Computed values

r²SCAN+rVV10 predicts that the band of the bend of OH bonded to two Al (mixed with the wag of CH2 bonded to C and Ru; the 2nd highest in wavenumber of 3 such; one mode per cell) at the reacting site after the step Ru(dmbd)(CO)3 → Ru(dmbd)(CO)2* + CO (dmbd = 2,3-dimethylbutadiene) on hydroxylated α-Al2O3(0001), with 15.3 bridging OH per nm² (1.4 nm² cell) (remark: not checked against measurements; the product may have lower forms) has an infrared intensity per cell for polarization perpendicular to the surface of 2.5 km/mol.